DFT results

Formula  Space group  Case  Method  Remark  Result
Ag$_3$SSe$_3$V  R3m, rhombohedral  selenium self-interstitial ($\mathrm{Se_{i}}$)  HSE06  further charges may be stable  (0/-1) thermodynamic transition level above the valence band edge 0.50 eV; (0/-1) thermodynamic transition level below the conduction band edge 1.05 eV
I$_6$K$_2$Te  P2$_1$/c, monoclinic  missing iodine atom ($\mathrm{V_{I}}$), site 4e at 0.16 0.0 0.25  r2SCAN+rVV10 with HSE06 band edges  -  (+1/0) thermodynamic transition level above the valence band edge 0.96 eV; (+1/0) thermodynamic transition level below the conduction band edge 1.21 eV; (0/-1) thermodynamic transition level above the valence band edge 1.51 eV; (0/-1) thermodynamic transition level below the conduction band edge 0.66 eV
Ge$_2$MgO$_5$  P$\bar{1}$, triclinic  magnesium self-interstitial ($\mathrm{Mg_{i}}$)  r2SCAN with HSE06 band edges  further charges may be stable  (+2/0) thermodynamic transition level above the valence band edge 4.04 eV; (+2/0) thermodynamic transition level below the conduction band edge 0.62 eV
Na$_2$Se$_3$  Pnma, orthorhombic  bromine at the selenium position ($\mathrm{Br_{Se}}$), site 4c at 0.02 0.25 0.65  HSE06  further charges may be stable  (+1/-1) thermodynamic transition level above the valence band edge 0.53 eV; (+1/-1) thermodynamic transition level below the conduction band edge 0.87 eV
ordered In$_{0.5}$Ga$_{1.5}$O$_3$  Cm, monoclinic  missing oxygen atom ($\mathrm{V_{O}}$), site 2a at 0.31 0 0.41  DD-RSH-CAM  further charges may be stable; The perfect crystal gains by a distortion that a defect or a carrier set off in another calculation, so it is probably unstable at 0 K, and these numbers are for the undistorted form  (+2/0) thermodynamic transition level above the valence band edge 4.00 eV; (+2/0) thermodynamic transition level below the conduction band edge 0.67 eV
Li$_4$O$_5$U  I4/m, tetragonal  hydrogen interstitial defect ($\mathrm{H_{i}}$)  DD-RSH-CAM  -  (+1/0) thermodynamic transition level above the valence band edge 2.95 eV; (+1/0) thermodynamic transition level below the conduction band edge 2.86 eV
BeHgS$_2$  I$\bar{4}$2d, tetragonal  fluorine at the sulfur position ($\mathrm{F_{S}}$)  r2SCAN with HSE06 band edges  -  (+1/-1) thermodynamic transition level above the valence band edge 1.58 eV; (+1/-1) thermodynamic transition level below the conduction band edge 0.91 eV
Mg$_4$Se$_6$Sn  Cc, monoclinic  magnesium on the tin site ($\mathrm{Mg_{Sn}}$)  r2SCAN+rVV10 with HSE06 band edges  further charges may be stable  (-1/-2) thermodynamic transition level above the valence band edge 1.57 eV; (-1/-2) thermodynamic transition level below the conduction band edge 1.11 eV
C$_{13}$H$_{20}$N$_2$O  P$\bar{1}$, triclinic  chlorine at the oxygen position ($\mathrm{Cl_{O}}$)  r2SCAN+rVV10 with HSE06 band edges  -  (+1/0) thermodynamic transition level above the valence band edge 1.65 eV; (+1/0) thermodynamic transition level below the conduction band edge 3.64 eV; (0/-1) thermodynamic transition level above the valence band edge 3.28 eV; (0/-1) thermodynamic transition level below the conduction band edge 2.00 eV
ordered Ga$_{0.5}$Al$_{0.5}$P  P$\bar{4}$m2, tetragonal  carbon at the phosphorus position ($\mathrm{C_{P}}$)  r2SCAN with HSE06 band edges  -  (0/-1) thermodynamic transition level above the valence band edge 0.06 eV; (0/-1) thermodynamic transition level below the conduction band edge 2.23 eV
BiGa2S4  P4/nnc  As on S's site  r2SCAN with HSE06 band edges  -  (0/-1) thermodynamic transition level above the valence band edge 0.95 eV; (0/-1) thermodynamic transition level below the conduction band edge 2.35 eV
AgMgO$_4$V  Pnma, orthorhombic  silver on the magnesium site ($\mathrm{Ag_{Mg}}$)  DD-RSH-CAM  -  (+1/0) thermodynamic transition level above the valence band edge 0.33 eV; (+1/0) thermodynamic transition level below the conduction band edge 4.91 eV; (0/-1) thermodynamic transition level above the valence band edge 1.75 eV; (0/-1) thermodynamic transition level below the conduction band edge 3.49 eV
Al$_4$O$_{15}$Sr$_6$Y$_2$  C2, monoclinic  yttrium on the strontium site ($\mathrm{Y_{Sr}}$), site 2b at 0 0.94 0.5  r2SCAN with HSE06 band edges  further charges may be stable  (+1/-1) thermodynamic transition level above the valence band edge 5.51 eV; (+1/-1) thermodynamic transition level below the conduction band edge 0.21 eV
CuLaS$_2$  P2$_1$/c, monoclinic  lanthanum self-interstitial ($\mathrm{La_{i}}$)  HSE06  -  (+3/+2) thermodynamic transition level above the valence band edge 1.39 eV; (+3/+2) thermodynamic transition level below the conduction band edge 0.80 eV
Ga$_3$Os  P4$_2$/mnm, tetragonal  silicon at the gallium position ($\mathrm{Si_{Ga}}$), site 8j at 0.35 0.35 0.27  r2SCAN with HSE06 band edges  -  (+1/0) thermodynamic transition level above the valence band edge 1.14 eV; (+1/0) thermodynamic transition level below the conduction band edge 0.01 eV
CdGaSSb  R3m, rhombohedral  indium at the cadmium position ($\mathrm{In_{Cd}}$)  HSE06  -  (+1/0) thermodynamic transition level above the valence band edge 0.90 eV; (+1/0) thermodynamic transition level below the conduction band edge 0.01 eV